Computed values

According to r²SCAN, SrB4O7 in Pmn21 (remark: signs depend on the cell's orientation) has a piezoelectric charge coefficient d15 of -2.2 pC/N, a piezoelectric charge coefficient d24 of -0.6 pC/N, a piezoelectric charge coefficient d31 of -1.9 pC/N, a piezoelectric charge coefficient d32 of -1.4 pC/N and a piezoelectric charge coefficient d33 of 0.4 pC/N.